YCrNbO7 (R-3); r2SCAN+rVV10; volumetric mass density: 4.46 g/cm3; energy relative to the most stable decomposition products: 83 meV/atom; cohesive energy: 6.21 eV per atom
NaSr7Ti4V4N16 (Cm); r2SCAN meta-GGA; calculated band-gap energy: 0.00 eV